First-principles data

With DFT (r2SCAN), we obtain for Ga-site Mg impurity at the Lomer edge dislocation with As core in GaAs (F4̄3m) (Burgers vector 1/2⟨110⟩, line along ⟨110⟩, glide plane (001), core structure: 5/7 ring, one defect per 16.0 Å of line) (remark: the crystal between the cell's cores is strongly sheared) a dNN(Mg) at the dislocation core, q = -1 of 2.62 angstrom, a Löwdin atomic charge of Mg at the dislocation core (defect charge state -1) of 1.40 e, a distance from the dislocation core center to the most stable site, q = -1 of 3.1 angstrom and a percentage excess in Voronoi volume, in the pristine core, at its preferred site in charge state -1 of 18.9 %.
Calculations on Mg substituting for Co at the basal ⟨a⟩ edge dislocation in Co (P6₃/mmc) (dislocation with 1/3⟨11-20⟩ Burgers vector on the (0001) slip plane, line parallel to ⟨1-100⟩, supercell length 8.7 Å per defect along the line) with RPBE yield a distance between Mg and its closest neighboring atom in the bulk of 2.58 angstrom, a Löwdin partial charge of Mg in bulk material of 1.02 e and a Hirshfeld magnetic moment of Mg in the bulk of 0.08 μB.
Calculations on Mg interstitial at the interstitial-type Frank partial dislocation in Si (Fd3̄m) (Burgers vector 1/3⟨111⟩, line along ⟨110⟩, fault plane (111), core structure: 5/7 ring, with every atom fourfold, one defect per 15.4 Å of line) with DFT (r2SCAN) yield a dNN(Mg) at the dislocation core, q = 0 of 2.55 angstrom, a Löwdin atomic charge of Mg at the dislocation core (defect charge state 0) of 1.41 e, a distance from the dislocation core center to the most stable site, q = 0 of 3.1 angstrom and a percentage excess in Voronoi volume, in the pristine core, at its preferred site in charge state 0 of 4.2 %.
Calculations on an extra Mg atom in organosilicate glass (SiCOH) with one methyl group to three Si (charge +1, mean over cells' lowest sites) with DFT (r2SCAN) (remark: this method missed its lab check; the glass is a bond-switching model) yield a dNN of Mg of 2.11 angstrom.
Calculations on Mg on Ga's site at the threading edge (a-type) dislocation in GaN (P63mc) (Burgers vector 1/3⟨11-20⟩, line along [0001], glide plane (1-100), core structure: 5/7 ring, one defect per 10.4 Å of line) with DFT (r2SCAN) yield a dNN(Mg) at the dislocation core, q = 0 of 2.09 angstrom, a Löwdin atomic charge of Mg at the dislocation core (defect charge state 0) of 1.62 e, a distance from the dislocation core center to the most stable site, q = 0 of 3.7 angstrom and a percentage excess in Voronoi volume, in the pristine core, at its preferred site in charge state 0 of 14.3 %.
With DFT (PBEsol), we obtain for Mg substituting for Ru at the basal ⟨a⟩ edge dislocation in Ru (P6₃/mmc) (dislocation with 1/3⟨11-20⟩ Burgers vector on the (0001) slip plane, line parallel to ⟨1-100⟩, supercell length 9.3 Å per defect along the line) a nearest-neighbor distance of Mg at the dislocation core of 2.56 angstrom, a Löwdin atomic charge of Mg at the dislocation core of 1.13 e, a distance from the dislocation core center to the most stable site of 1.8 angstrom and an excess Voronoi volume of its most stable site in the clean dislocation core of 8.9 %.
With DFT (r2SCAN), we obtain for interstitially incorporated Mg in amorphous SiO₂ (charge +2 e, most stable site in each amorphous cell, cell-averaged) (remark: this method missed its lab check; a learned potential made the glass) a dNN of Mg of 1.99 angstrom.
With DFT (r2SCAN), we obtain for interstitially incorporated Mg in amorphous In₂O₃ (charge +2 e, most stable site in each amorphous cell, cell-averaged) (remark: this method missed its lab check; a learned potential made the glass) a dNN of Mg of 1.96 angstrom.
With DFT (r2SCAN), we obtain for interstitially incorporated Mg in amorphous MgSiO₃ (charge 0 e, most stable site in each amorphous cell, cell-averaged) (remark: this method missed its lab check; a learned potential made the glass) a dNN of Mg of 1.90 angstrom.
With DFT (r2SCAN), we obtain for an interstitial Mg atom in amorphous hydrogenated silicon carbonitride, a-SiCN:H, containing 39 at.% H (charge +1 e, most stable site in each amorphous cell, cell-averaged) (remark: this method missed its lab check; the glass is a bond-switching model; charge or spin leaves the guest in some cells) a dNN of Mg of 2.06 angstrom.
With DFT (PBEsol), we obtain for Mg solute substituting for Rh at the edge dislocation with Burgers vector 1/2⟨110⟩ in Rh (Fm3̄m) (slip vector 1/2⟨110⟩ on (111), line sense along ⟨112⟩, one defect per 9.3 Å of dislocation length) a nearest-neighbor distance of Mg at the dislocation core of 2.6 angstrom, a Löwdin atomic charge of Mg at the dislocation core of 1.15 e, a distance from the dislocation core center to the most stable site of 3.0 angstrom and an excess Voronoi volume of its most stable site in the clean dislocation core of 6.7 %.
Calculations on an extra magnesium atom in porous organosilicate glass (SiCOH) with a 2:3 methyl-to-Si ratio (charge +2 e, most stable site in each amorphous cell, cell-averaged) with DFT (r2SCAN) (remark: this method missed its lab check; the glass is a bond-switching model) yield a dNN of Mg of 2.04 angstrom.
With DFT (r2SCAN), we obtain for a single Mg impurity in carbon-doped silicon oxide (SiCOH) with 25% CH₂ bridging (charge +2 e, most stable site in each amorphous cell, cell-averaged) (remark: this method missed its lab check; the glass is a bond-switching model) a dNN of Mg of 2.00 angstrom.
Calculations on Mg on Al's site at the threading mixed (a+c) dislocation in AlN (P63mc) (Burgers vector 1/3⟨11-23⟩, line along [0001], glide plane (1-100), lowest core structure found, one defect per 10.0 Å of line) with DFT (r2SCAN) yield a dNN(Mg) at the dislocation core, q = -1 of 2.1 angstrom, a Löwdin atomic charge of Mg at the dislocation core (defect charge state -1) of 1.63 e, a distance from the dislocation core center to the most stable site, q = -1 of 3.8 angstrom and a percentage excess in Voronoi volume, in the pristine core, at its preferred site in charge state -1 of 15.1 %.